Compound & Case & Functional & Remark & Energy relative to the polar phase [meV per 5-atom cell] \\
\hline
In₂S₃ (monolayer, structure type α-In₂Se₃) & at -4% biaxial strain, in a form with sixfold metals and the middle anion centred (AbCaB), on the polar form's lattice & DFT-r2SCAN & not checked against measurements & -82.89 \\
Ga₂S₃ (monolayer, structure type α-In₂Se₃) & in a form with sixfold metals and the middle anion moved along a lattice vector, on its own relaxed lattice & DFT-r2SCAN & not checked against measurements & 62.06 \\
Ga₂Se₃ (monolayer, structure type α-In₂Se₃) & at +2% biaxial strain, in a form with sixfold metals and the middle anion moved along a lattice vector, on the polar form's lattice & DFT-r2SCAN & not checked against measurements & -25.63 \\
ML α-In₂Se₃ & at +1% biaxial strain, in a form with sixfold metals and the middle anion centred (AbCaB), on the polar form's lattice & HSE06 on r2SCAN+rVV10 geometries & not checked against measurements & 242.04 \\